DFT results

compound; symmetry; system; theory; remark; result
monoclinic Mg-Rh-Zn compound Mg3Rh2Zn4; C2/m; (100) facet, thickness t = 16.6 Å; HSE06; doubtful: it includes the strain energy of another functional's geometry; surface energy 1.44 J/m²
monoclinic ordered Ga0.5Al0.25In0.25Se0.5S0.5; Cm; -; rev-vdW-DF2; -; electron effective mass 0.14 electron masses
monoclinic ordered Ba0.5Ca0.5AuIn; C2/m; -; MACE-MPA-0 (machine-learned potential); -; volume 28.2 Å³ per atom
ZnPS3; -; neutral vacancy on the S sublattice (site 2 of 3) in a sheet, supercell of 30 atoms; PBEsol; -; "calculated widest gap near the Fermi level 2.552 eV; calculated gap between filled and empty levels 2.552 eV"
tetragonal BaCu2GaS4 (barium copper gallium sulfide); I-42m; (100) facet, thickness t = 9.5 Å; r2SCAN+D3(BJ)-ATM+SOC; doubtful: the cell's symmetry or starting geometry may have kept it from a lower structure; density of states within about 0.2 eV of the Fermi level 0.641 states/eV per atom
Zr4ZnIn; C2/m; (110) surface, 14.5 Å film; HISS; -; calculated band gap 0.00 eV
tetragonal CdTl2GeS4; I-42m; (001) facet, thickness t = 6.5 Å; HSE06; -; electron affinity 5.36 eV
rhombohedral YSc2AlN4 (yttrium scandium aluminum nitride); R-3m; neutral Sc-on-Y antisite, 32-atom host supercell, chemical potentials taken from the elemental phases; LDA; doubtful: it includes the strain energy of another functional's geometry; formation energy -0.49 eV
monoclinic NiAg2CuO4 (nickel silver copper oxide); P2/m; Fe substitutional on Ni, on 1 of 4 sublattice sites; r²SCAN; doubtful: the cell isn't fully relaxed; substitution energy -1.22 eV
rhombohedral Al2GaB2As5; R3m; Pb substitutional on Ga, on 1 of 4 sublattice sites; DD-PBE0; doubtful; "net spin moment of the cell 0.000 μB; largest spin moment on one atom 0.000 μB"
RhInBi; F-43m; (110) surface, 6.8 Å film; r2SCAN+SOC; -; work function 4.34 eV
orthorhombic Co2SrGeN; Cmcm; -; PBEsol; -; density of states within about 0.4 eV of the Fermi level 0.568 states/eV per atom